First-principles data

Au2ZnGeSe4 in I-42m
functional: r2SCAN+SOC
calculated band gap E_g: 0.00 eV

LaSc5O9 in Cm, uniaxial strain ε = -1.6% along [010]
functional: HSE06
calculated band gap E_g: 4.66 eV

BaMgO2 in P3121
functional: r2SCAN
volume per atom: 17.0 Å³/atom

ZrTiPt2Si2 in P-4m2, biaxially strained by -3% in the (001) plane
functional: r2SCAN
a: 4.109 Å
lattice constant c: 6.209 Å
mass per unit volume: 9.274 g/cm³
average distance from each atom to its closest neighbor: 2.560 Å
shortest center-to-vertex distance in the Pt coordination polyhedron: 2.528 Å
longest Pt bond length in the first coordination shell: 2.623 Å